Computed values

Calculations on Sn-site In (site 2 of 3) in Sn₃GeSi₆ in R3m (1 in 12) with MACE-MPA-0 (machine-learned potential) yield a ΔE_sub of 0.3 eV.